* tetragonal Mg3HfAu4 (space group P4/mmm): DFT-r2SCAN volume per atom 18.0 Å³ per atom
* orthorhombic Sr2CuF6 (space group Cmce), neutral Sr vacancy, 36-atom simulation cell: DFT-HSE06 calculated gap between the highest occupied and lowest unoccupied levels 0.474 eV, maximum atom-resolved spin moment 0.816 μ_B
* CaPtSi (space group P213), (001) surface, 9.5 Å film: HSEsol vacuum work function 3.84 eV
* orthorhombic Ca4PdN2 (space group Cmcm), La-for-Ca substitution (4-fold site), sublattice concentration 1/16: DFT-r2SCAN a 3.678 Å, lattice parameter b 12.16 Å, lattice parameter c 12.39 Å, mean distance between the dopant and its 4 nearest neighbours 2.576 Å, per-atom volume change ΔV/V_0 1.347 %